Simulation summary

1. TlLaTe4(001) (#125): r2SCAN+rVV10 electron affinity χ from a semilocal functional 3.38 eV, ionization potential (semilocal DFT) 3.95 eV
2. RhAs (#62): r2SCAN+rVV10 E_form -0.54 eV atom⁻¹
3. Cs2RuO4 (#62), neutral V_O defect: r2SCAN ΔM_tot per vacancy 0.00 μ_B
4. monoclinic Cu2GeS3, F_i defect: a hydrogen-like model (on r2SCAN's band mass) (remark: a hydrogen-like estimate) acceptor transition level relative to the valence band maximum 0.06 eV, ionization energy of the deepest defect level, measured from the nearer band edge 0.06 eV
5. Pb3Fe10SnO20 (#12): r2SCAN+U theoretical smallest direct band-gap energy Eg,dir 2.66 eV
6. MoRh16Pt7(001) (#8): r2SCAN E_surf 2.46 J/m^2
7. Ti5TaC6 (#12): r2SCAN bulk modulus 276 GPa
8. Mg2GaSbN4 (#31): r2SCAN+rVV10 bulk modulus 146 GPa
9. Sc3Te4 (#139): r2SCAN magnetization M 0.00 μB/atom
10. NbCoAs (#62): r2SCAN shear modulus 97 GPa, Young's modulus 253 GPa
11. CuZn3InS5 (#1): r2SCAN electronic contribution to the dielectric constant from r2SCAN 6.15
12. ordered W0.625Mo0.375 (#123): r2SCAN+rVV10 bulk modulus 310 GPa
13. TiSn7O16 (#5): r2SCANh theoretical band gap 3.62 eV
14. ordered Ba0.125Sr1.875CuO3 (#5): r2SCAN+U mean atomic volume 14.7 Å3/atom
15. Bi3TaO7 (#2): HSE06 theoretical band gap 3.73 eV
16. LaIn2(103) (#74): r2SCAN E_surf 0.78 J/m^2